DFT results

Compound  Case  Theory  Remark  Segregation energy from an interstitial site in bulk NiAl (negative if bound) (most stable site) [eV]
interstitial C at the Σ9 symmetric tilt grain boundary (221)[11̄0] in NiAl (CsCl prototype)  1 solute atom per 0.74 nm²  RPBE  not checked against measurements  -0.98